{"compound": "bare α-Al2O3 (0001) substrate", "system": "N atom (in C4H12NSi; bonded to 2 C and Si, and to Al of the surface) of reacted SiMe2(NMe2)2 (split into C4H12NSi (on Al and O) and C2H6N (on Al)), coverage 0.73 per nm²", "method": "PBEsol ΔSCF on r²SCAN+rVV10 geometries", "remark": "not checked against measurements; other products may be lower", "N 1s XPS chemical shift vs. N bonded to 2 C and one Si in gas-phase BDMADMS [eV]": 0.95}